Computed values

Task: estimate the GGA-PBEsol result for a slab model of the (11-20) surface of Ca2N (about 9 Å thick, with Ba for the outermost Ca).
Answer: vacuum work function 2.02 eV

Q: What does WC give for a (100) film of SnSb (about 15 Å thick, with Si for the outermost Sn)?
A: The vacuum work function is 4.48 eV.

Q: What does HSE06 give for a 2D form of ZrTe2 (remark: doubtful: this k-mesh is coarse for a metal)?
A: The vacuum work function is 4.71 eV.

Task: estimate the GGA-PBEsol result for orthorhombic MoW(0 1 0) surface (No. 65) (8.9 Å film).
Answer: vacuum work function 4.82 eV